Calculated properties

Calculations on an intermediate minimum on the potential energy surface for the gas-phase ligand exchange InCl3 + BH3 → InHCl2 + BH2Cl (singlet, with both the old and the new bonds) with ωB97X-D3(BJ) yield a r_In–Cl (bond cleaved in the reaction) of 2.43 Å, an indium-chlorine bond order from Mayer analysis for the bond that the reaction breaks of 0.54, a r_B–H (bond cleaved in the reaction) of 1.30 Å, a boron-hydrogen bond order from Mayer analysis for the bond that the reaction breaks of 0.62, a d(In–H) for the bond formed by the reaction of 1.92 Å and a Mayer bond order of the In–H bond formed in the reaction of 0.33.
Calculations on an O atom (bonded to 4 In; to 3 In without the defect; 2.63 Å from the defect) at an O vacancy holding two H (charge 0; as two H on metals; the missing O was bonded to 4 In; nearest metals In at 2.1 Å, In at 2.2 Å, In at 2.7 Å, In at 3.0 Å and In at 3.5 Å) in amorphous In-Zn-O with In:Zn = 2:1 with LAK on r2SCAN geometries (remark: such values missed their lab check; a learned potential made the glass; the structure isn't a minimum in HSE06) yield a ¹⁷O quadrupolar coupling constant C_Q of 1.30 MHz.
Calculations on atomic O adsorbed on fluorinated monoclinic ZrO2(-111), with 18.0 F per nm² (coverage 0.75 per nm²) with RPBE-D3//r2SCAN+rVV10 (remark: not checked against measurements; the surface is metastable, as it has a lower form; a bond of the surface opens) yield a binding energy to the surface (negative if bound) of -1.73 eV and an adsorption energy relative to ½ O2 of 1.16 eV.
With hybrid DFT (HSE06), we obtain for a C atom (bonded to 1 C at 1.48 Å and 4 Si at 1.70 to 2.06 Å; 2.4 Å from the defect's centre; 4.0 Å into the 4H-SiC from the interface at the C face (000-1) of 4H-SiC) at interstitial C (charge -2; 5.9 Å into the 4H-SiC from the interface at the C face (000-1) of 4H-SiC) in a stack of SiO2 on the polar faces of 4H-SiC (remark: one small model of the interface; includes a wider rearrangement of the stack; atoms move off their sites) a ground-state IAO charge of C of -0.98 e.
Calculations on an O atom (bonded to 1 In and 3 Ga; to 3 Ga without the defect; 2.43 Å from the defect) at an O vacancy holding one H (charge -1; as H on metal; the missing O was bonded to 4 Ga; nearest metals Ga at 1.7 Å, Ga at 2.0 Å, Ga at 2.2 Å, Ga at 2.2 Å and Ga at 3.3 Å) in amorphous In-Ga-O with In:Ga = 1:2 with HSE06 on r2SCAN geometries (remark: such values missed their lab check; a learned potential made the glass; it may ionize in a larger cell; metals trap two of the electrons, and in HSE06 such forms are almost never as stable as charge +1) yield a ¹⁷O quadrupolar coupling constant C_Q of 4.50 MHz.
With r2SCAN+rVV10, we obtain for one adsorbed Ir atom at a B-type step (triangular microfacet) of Ir(111) with an alternating Ir–Sn step edge (remark: the adatom is metastable, as it's lower once it enters or rearranges the surface; the added element's arrangement is assumed) a d(Ir)_min at the bottom of the step of 2.50 Å, an adatom Bader charge at the step's foot of -0.19 e and a Hirshfeld spin moment, absolute value, at the step's foot of 0.11 μB.
With HISS, we obtain for a near-interface H interstitial at Al2O3 on GaN(0001) (3.7 Å into the amorphous Al2O3 from interface 1, the Ga face, (0001), of GaN against Al2O3, bonded to 1 O at charge +1, bonded to 2 Al at charge -1) (remark: one site in one model; its depth differs with its charge; the same calculation in HSE06 missed its lab check) an E(+1/-1) − EV, with EV of GaN of 3.16 eV.
Calculations on ZrO2:Ba (Pca2₁, 3.12% cation-site substitution, 1.56% of O sites vacant for charge balance) ((001) film at 0% biaxial strain, one quasi-random Zr31BaO63 cell) with DFT (LDA) (remark: not checked against measurements) yield an a lattice parameter of 5.232 Å, a cell parameter b of 5.017 Å and a c-axis lattice constant of 5.056 Å.
Calculations on solid C20H28N8Si (SMILES Cc1cc(C)n([Si](n2nc(C)cc2C)(n2nc(C)cc2C)n2nc(C)cc2C)n1) (molecular crystal, space group P-1, 4 formula units per primitive cell) with rev-vdW-DF2 yield a mass density of 1.268 g/cc.
With DFT-PBEsol, we obtain for B at the Σ11 symmetric tilt grain boundary of bcc Mo with boundary plane (113) and tilt axis [1-10] (one solute atom per 0.99 nm²) (remark: only its sign in r2SCAN was checked against measurements) a Rice-Wang strengthening energy per solute atom (positive = strengthening, negative = embrittling), solute in its most stable site on either fracture surface of 0.89 eV.
Calculations on Ti3O (P-31c) (r2SCAN structure) with DFT-PBEsol yield a ρλ along the a axis at constant λ of 50.7 ×10⁻¹⁶ Ω m², a c-axis ρ₀λ figure of merit in the constant-mean-free-path approximation of 19.3 ×10⁻¹⁶ Ω m² and a resistivity scaling figure of merit ρλ (constant-λ approximation, from orientation-averaged σ) of 32.9 ×10⁻¹⁶ Ω m².
With r2SCAN+rVV10, we obtain for Al_3 on graphene (lowest flat-lying form) a minimum Al-Al interatomic distance in the cluster of 2.65 Å, a shortest distance to a surface C atom of 2.50 Å, a cluster net charge from Bader analysis of 1.03 e, a cluster-projected net spin moment, Hirshfeld scheme of 0.2 μB and an adhesion energy from a single-point free-cluster reference at the supported geometry (positive if bound) of 0.27 eV.
Calculations on B at the Σ9 (221)[1-10] symmetric tilt grain boundary in fcc Rh (1.15 solute atoms per nm²) with DFT (r2SCAN) (remark: this method missed its lab check) yield a segregation energy at the most favorable segregation site, referenced to the lowest-energy bulk Rh site (negative means segregation is favorable) of -1.08 eV.
With DFT (r2SCAN), we obtain for Cl on O's site in amorphous In-Ga-Zn oxide (In:Ga:Zn = 3:2:1) (charge +1, as a chloride ion, with Cl bonded to Zn at 2.25 Å, Ga at 2.25 Å, In at 2.62 Å) (remark: a learned potential made the glass) a highest harmonic LVM wavenumber of the defect in a rigid host of 317 cm^-1 and a Bader charge on that Cl atom of -0.60 e.
With DFT (r2SCAN), we obtain for Gd on Hf's site in HfO2 (Pca21) a nearest-neighbour Gd–O distance, charge state +1 of 2.13 Å, an off-centre displacement of the Gd atom at charge +1 of 0.25 Å, a nearest-neighbour Gd–O distance, charge state 0 of 2.17 Å and an off-centre displacement of the Gd atom at charge 0 of 0.07 Å.
Calculations on an O vacancy holding one H in amorphous In-Ga-Zn oxide (In:Ga:Zn = 2:1:1) (Fermi level at the conduction band minimum, against ½O2 and ½H2) with DD-PBE0 (remark: a learned potential made the glass; not checked against measurements; some of its traps are shallow in r2SCAN, and may ionise in a larger cell) yield a SD of E_form over sites (charge state -1) of 0.51 eV.
Calculations on the gas-phase reaction YCp2(NCO) → YCp2 + NCO with ωB97M(2)//PBE0-D3(BJ) (remark: not checked against measurements) yield a bond dissociation enthalpy at 298 K of 530.4 kJ mol⁻¹.
Calculations on the reaction O-[C4H12NSi]* + Mo(NtBu)2(NMe2)2 → O-Mo(NtBu)2(NMe2)* + [C4H12NSi]NMe2 (Mo(NtBu)2(NMe2)2 = bis(tert-butylimido)bis(dimethylamido)molybdenum) at a full inhibitor layer of bis(dimethylamino)dimethylsilane (bound by SiMe2(NMe2)2 + H* → SiC4H12N* + C2H7N; 2.1 per nm²) on non-crystalline SiO2 with 4.1 surface OH groups per square nanometer (1.45 nm² cell) with HSE06-D3(BJ)//r2SCAN+rVV10 (remark: not checked against measurements; from a constrained structure, not a true saddle; one patch of a glass that a learned potential made; the slab has a lower form) yield a saddle-point energy relative to the isolated reactants of 1.39 eV and a surface reaction barrier starting from the adsorbed state of 2.26 eV.
Calculations on Sb_Ga at the inversion domain boundary with the IDB* structure on the (10-10) plane in hexagonal GaN (P63mc) (charge 0) with HSE06 on r2SCAN geometries (remark: not checked against measurements) yield a ΔE_seg (site adjacent to the fault plane, nearest position, negative = segregation favored) of -0.443 eV.
With B2GP-PLYP-D3(BJ)//ωB97X-D3(BJ), we obtain for gaseous SnH3(NHtBu) (name: (tert-butylamido)trihydridotin) (remark: not checked against measurements) an ionisation energy (vertical) of 8.37 eV and an IP_ad of 7.75 eV.
Calculations on Ti-alloyed polar Pca2₁ Hf0.5Zr0.5O2 with Ti on 9.38% of cation sites (stress-free, one quasi-random Zr15Hf14Ti3O64 cell, single domain, axis 1 the long one and 3 along the polarization as counted from fluorite) with hybrid DFT (HSE06) (remark: not checked against measurements) yield a C11 of 272 GPa, a C22 of 395 GPa, a C33 of 389 GPa, a C23 of 123 GPa, a C13 of 68 GPa and a C12 of 104 GPa.
Calculations on chlorine incorporated in place of oxygen in an amorphous oxide of In, Ga and Zn in the atomic ratio 2:3:1 (at an O site originally bonded to Ga at 1.85 Å, Ga at 2.02 Å, In at 2.09 Å) with HSE06 (relaxed in HSE06) (remark: a learned potential made the glass; not checked against measurements; one site in one model) yield a charge-state transition level (1+/1−) under the CBM of -1.17 eV.
Calculations on CH3NC(CH3)NC on the Al/Ni-terminated (110) surface of NiAl with rev-vdW-DF2 yield a d_min(C–Ni), adsorbate C to surface Ni of 1.93 Å, a d_min(C–Al), adsorbate C to surface Al of 2.13 Å, a d_min(N–Al), adsorbate N to surface Al of 1.95 Å, a longest carbon-nitrogen bond length in the adsorbate of 1.46 Å and a d(C–C) in the adsorbate of 1.50 Å.
With PBE0-D3(BJ)//ωB97X-D3(BJ), we obtain for the process TiOI2(g) + e⁻ → TiI2(g) + O⁺(g) + 2e⁻ (remark: not checked against measurements) a 0 K thermochemical limit for the reaction of 20.06 eV.